DFT results

compound	symmetry	case	functional	remark	net spin magnetic moment per cell [μB]	maximum site-projected spin moment [μB]
In₆Al₂P₅As₃	P1	neutral indium-site vacancy (site 2 of 6), periodic cell with 32 atoms	r2SCAN+D4	doubtful: the moment doesn't fit the electron count, so bands are partly filled on this k-mesh	1.582	0.382
MgGa₂SnN₄	Pm	substitutional carbon impurity at the nitrogen site (next to 3 Ga and 1 Mg), 1-in-16 replacement	r2SCAN	-	1	0.510
beta-magnesium molybdate	-	substitutional copper impurity at the magnesium site (site 1 of 2), 1-in-4 replacement	PBEsol	-	1	0.626
SiSSe	P-1	Cl substituting for S, 1 in 12	LDA	-	1	0.474
K₃AuSn₄	Pmmn	neutral gold-site vacancy, periodic cell with 32 atoms	r2SCAN+rVV10	doubtful	0.111	0.045
lead zirconate titanate 50/50	R3m	substitutional antimony impurity at the lead site (site 2 of 2), 1-in-8 replacement	WC	doubtful	0.004	0.002
chalcopyrite-type CuPN₂	-	substitutional platinum impurity at the phosphorus site, 1-in-8 replacement	r2SCAN	doubtful: the moment doesn't fit the electron count, so bands are partly filled on this k-mesh	1.103	0.297
CuPtF₆	P-1	substitutional antimony impurity at the copper site (site 1 of 2), 1-in-6 replacement	PBEsol	-	4	0.591
GdH₂O₂Cl	P2₁/m	substitutional hafnium impurity at the gadolinium site, 1-in-4 replacement	DD-PBE0	doubtful	20	6.847
PbFCl-type calcium hydride chloride	-	substitutional lutetium impurity at the calcium site, 1-in-8 replacement	LDA	doubtful: the moment doesn't fit the electron count, so bands are partly filled on this k-mesh	0.775	0.235
PtS	P42/mmc	Mo substituting for Pt, 12.5% Mo	r2SCAN	doubtful: the moment doesn't fit the electron count, so bands are partly filled on this k-mesh	3.875	2.565
WMoS₃Se	Pmc2₁	substitutional antimony impurity at the sulfur site (site 3 of 3), 1-in-12 replacement	rVV10	doubtful: the moment doesn't fit the electron count, so bands are partly filled on this k-mesh	0.618	0.094
Co3Se4O10Cl2	C2/m	neutral O vacancy (site 2 of 3), 38-atom cell	PBEsol	-	18	2.487
hexagonal zinc monoselenide	-	substitutional tantalum impurity at the zinc site, x_Ta = 4.17%	PBEsol	doubtful: the moment doesn't fit the electron count, so bands are partly filled on this k-mesh	2.75	1.310
Ta₂VO₆	C2/m	neutral oxygen-site vacancy (next to 1 Ta), periodic cell with 36 atoms	r2SCAN	-	12	2.372
alpha-quartz silicon(IV) oxide	P3₂21	substitutional magnesium impurity at the silicon site, 1-in-9 replacement	EV93	-	2.002	0.389